First-principles data

Compound; Space group; Case; Functional; Result
orthorhombic Ta-Cu compound TaCu; Cmcm, #63; -; r2SCAN+rVV10; "N(E) within ~0.2 eV of EF 0.639 states/eV per atom; mean Fermi velocity ⟨vF⟩ 4.286 10⁵ m/s"
cubic nickel copper telluride (NiCuTe); F-43m, #216; -; DFT-HSE06; "N(E) within ~0.2 eV of EF 0.391 states/eV per atom; mean Fermi velocity ⟨vF⟩ 7.985 10⁵ m/s"
NiGe2; Pnnm; on the lattice of PtGe2; DFT-HSE06; N(E) within ~0.2 eV of EF 0.366 states/eV per atom
CoPt8; I4/mmm; at 5 GPa; LDA (VWN); "N(E) within ~0.2 eV of EF 1.433 states/eV per atom; spin polarisation near the Fermi level -34.60 %; maximum site-projected spin moment 2.058 Bohr magnetons"
Pt; -; -; rSCAN; "N(E) within ~0.2 eV of EF 1.774 states/eV per atom; mean Fermi velocity ⟨vF⟩ 4.352 10⁵ m/s"
orthorhombic Ta3MoGeP3; Amm2, #38; -; DFT-r2SCAN; N(E) within ~0.2 eV of EF 0.234 states/eV per atom
tetragonal Hf-W-Pd compound Hf2WPd; P4/mmm, #123; ε_[110] = +1.5%, uniaxial; LDA+SOC; "N(E) within ~0.2 eV of EF 0.699 states/eV per atom; mean Fermi velocity ⟨vF⟩ 3.851 10⁵ m/s"
Sr2PdPtPb6; Amm2; on the lattice of Sr2PdPtSn6; BEEF-vdW; N(E) within ~0.2 eV of EF 0.366 states/eV per atom